We ran r2SCAN+DMFT at 600 K with no U on the anions, paramagnetic, at long wavelengths on Nb2V4O9 (P3c1, no. 158) (double counting: following, bands: r2scan, kelvin: 600, wavelength: 633) and found that its long-wavelength refractive index from DMFT is 2.48.
We ran PBEsol+DMFT at 600 K with no U on the anions, paramagnetic, at long wavelengths on bixbyite-type ferric oxide and found that its long-wavelength refractive index from DMFT is 1.92. In experiments on Fe2O3 (hematite, R-3c), the refractive index is 3.22 (at 589 nm).